DFT results

Calculations on monoclinic Y2WCrC3 [Cm, monoclinic] with r2SCAN yield a density of states at the Fermi level with spin-orbit coupling of 0.42 per eV per atom and a binding energy per atom relative to free atoms (SOC included) of 6.36 eV atom⁻¹.
With r2SCAN, we obtain for monoclinic Mg4Sn2Bi [P2_1/m, monoclinic] a density of states at the Fermi level with spin-orbit coupling of 0.40 per eV per atom.
Calculations on monoclinic Ti8Mo2Ir [C2/m, monoclinic] with r2SCAN yield a density of states at the Fermi level with spin-orbit coupling of 0.99 per eV per atom.
Calculations on trigonal SrGaIrO6 [P312, trigonal] with r2SCAN yield a density of states at the Fermi level with spin-orbit coupling of 0.29 per eV per atom.
With r2SCAN, we obtain for orthorhombic Hf2ZrZnN [Cmcm, orthorhombic] a density of states at the Fermi level with spin-orbit coupling of 0.68 per eV per atom and a binding energy per atom relative to free atoms (SOC included) of 5.77 eV atom⁻¹.
With r2SCAN, we obtain for Au3InAl [P21/m] a density of states at the Fermi level with spin-orbit coupling of 0.26 per eV per atom.
Calculations on Sr3Pt4Si4 [Immm] with r2SCAN yield a density of states at the Fermi level with spin-orbit coupling of 0.40 per eV per atom.
Calculations on orthorhombic ThRuHg [Cmcm, orthorhombic] with r2SCAN yield a density of states at the Fermi level with spin-orbit coupling of 0.42 per eV per atom.
With r2SCAN, we obtain for CaAu4Zn6 [P-6m2] a density of states at the Fermi level with spin-orbit coupling of 0.33 per eV per atom.
With r²SCAN+rVV10, we obtain for tetragonal YSnSe [P4/nmm, tetragonal] a density of states at the Fermi level with spin-orbit coupling of 0.37 per eV per atom.
Calculations on YIrCuSi2 [I-4m2] with r2SCAN yield a density of states at the Fermi level with spin-orbit coupling of 0.49 per eV per atom and a binding energy per atom relative to free atoms (SOC included) of 5.56 eV atom⁻¹.
With r2SCAN, we obtain for tetragonal W3B2 [P4/mbm, tetragonal] a density of states at the Fermi level with spin-orbit coupling of 0.41 per eV per atom and a binding energy per atom relative to free atoms (SOC included) of 7.30 eV atom⁻¹.
With r2SCAN, we obtain for cubic Pt7Sn [Fm-3m, cubic] a density of states at the Fermi level with spin-orbit coupling of 1.08 per eV per atom.
With r2SCAN, we obtain for tetragonal VPt6Sb [P4/mmm, tetragonal] a density of states at the Fermi level with spin-orbit coupling of 0.67 per eV per atom.
With r2SCAN, we obtain for La2RuIr3Si4 [P-4m2] a density of states at the Fermi level with spin-orbit coupling of 0.30 per eV per atom and a binding energy per atom relative to free atoms (SOC included) of 6.24 eV atom⁻¹.
With r2SCAN, we obtain for rhombohedral LaMgAu4Al2 [R-3m, rhombohedral] a density of states at the Fermi level with spin-orbit coupling of 0.40 per eV per atom.